DFT results

formula, symmetry, case, theory, remark, surface energy [J m⁻²]
SrMg₅P₄, P-3m1, "(11-20) surface plane, 6.3 Å thick film", MACE-MPA-0 (machine-learned potential), -, 0.8
AlSnS₂, R-3m, "(11-20) surface plane, 3.5 Å thick film", SCAN+rVV10, doubtful: it includes the strain energy of another functional's geometry, 0.4
Ba₂IrPdIn₄, Amm2, "(0 1 0) surface plane, 4.5 Å thick film", PBEsol, -, 0.9
Sc₂BiO₂, I4/mmm, "(1 0 1) surface plane, 3.5 Å thick film", MS-B86bl, doubtful: it includes the strain energy of another functional's geometry, 0.7